hydroxyl-covered (0001) face of hexagonal La2O3 with an areal density of 10.0 OH nm⁻², reaction O-TiCl3* + H2O → O-TiCl2(OH)* + HCl (co-reactant's ligand exchange; following O-H* + TiCl4 → O-TiCl3* + HCl; the grafted Ti is bonded to one O and two OH of the surface), cell cross-section 1.20 nm² parallel to the surface by r2SCAN+rVV10 -> length of the new Ti-O bond in the product 1.93 Å